Simulation summary

Compound	System	Functional	Remark	Result
an extra Ge atom in amorphous Ta3N5	Fermi level at mid-gap	DFT-r2SCAN	not checked against measurements; a learned potential made the glass	thermodynamically stable charge state 4 e
zincblende GaP	complex of Si at the Ga position and H in an interstitial position, +1 charge state, S = 1/2, near-C3v symmetry	DD-PBE0 on HSE06 geometries	this charge is never the stable one	net unpaired spin on all gallium atoms combined 0.11 electrons; net unpaired spin on all hydrogen atoms combined 0.15 electrons; net unpaired spin on all phosphorus atoms combined 0.54 electrons; net unpaired spin on all silicon atoms combined 0.21 electrons
amorphous In-Ga-Zn oxide (In:Ga:Zn = 1:2:1)	Ga atom (bonded to 4 O; 3.72 Å from the defect) at an O vacancy holding two H (charge +2; as one H on metal and a hydroxyl; the missing O was bonded to 1 In, 1 Ga and 1 Zn; nearest metals Zn at 1.9 Å, Ga at 2.1 Å, In at 2.9 Å, Ga at 3.3 Å and Ga at 3.3 Å)	DFT-r2SCAN	not checked against measurements; a learned potential made the glass; without the cell's charged background, about 0.2 eV higher per unit of positive charge; with the core hole its sign may differ	Ga 1s binding energy shift in the initial-state approximation, relative to the Ga mean in the pristine film 0.35 eV; defect-induced initial-state shift in the Ga 1s binding energy of the same atom 0.49 eV
2H-MoSe2 (P63/mmc) with Tc on 4.17% of the Mo sites (6.7×10²⁰ cm⁻³)	bulk layered crystal, periodic array of neutral dopants, at the undoped r2SCAN+rVV10 lattice, site symmetry mm2, no spin-orbit coupling	LAK on r²SCAN+rVV10 geometries	not checked against measurements; another form is close in energy, and other methods may prefer it	ΔE on doping of the lowest split CBM level (minority spin) -0.036 eV; spectral weight of the lowest minority-spin CBM-derived level 85 %; doping-induced shift of the second-lowest level of the split conduction band edge (minority spin) 0.152 eV; spectral weight of the second-lowest minority-spin level derived from the conduction-band edge 9 %